First-principles data

1. orthorhombic TaCuRb2Se4 in No. 70: ensemble Monte Carlo (on r²SCAN's valleys corrected by HSE06) (remark: still rising where the simulation ends) peak electron drift velocity 0.27 10⁷ cm/s
2. hexagonal AlNb4C2 in No. 194, wavelength: 633, thickness: 10: r²SCAN CIE 1976 colour parameter b* 3, chroma 3, solar absorptance of a flat surface 46 %, visible light transmission (VLT) at 10 nm film thickness 21 %, width of the photon-energy range with indefinite permittivity 0.00 eV, variation of reflectance R with polarisation at 633 nm 5 points
3. cubic Bi3Np in No. 221: r²SCAN, from the optical spectrum intraband plasma frequency 5.70 eV
4. trigonal Zr5Te6 in No. 164: r²SCAN modulus of rigidity (G) 45 GPa, modulus of elasticity 113 GPa
5. ThHfN2 in R-3m: the Boltzmann equation for a metal (r²SCAN, scaled by Ziman's formula, with PBEsol's spin-orbit correction) r2SCAN Ziman electron-phonon resistivity at 77 K, SOC-corrected where applicable 1.17 micro-ohm cm
6. monoclinic WMnLaCaO6 in No. 7: r²SCAN+U modulus of rigidity (G) 58.8 GPa, modulus of elasticity 156 GPa
7. tetragonal BeCd3Te4 in No. 121: r²SCAN0, of the electrons alone, at long wavelengths birefringence δ 0.022, index of refraction (n) 2.574
8. orthorhombic AlCdSbS in No. 31, temperature: 300, bands: hse06, carriers: holes, doping: 19: perturbation theory (r²SCAN) electronic dielectric constant supplied to AMSET 7.7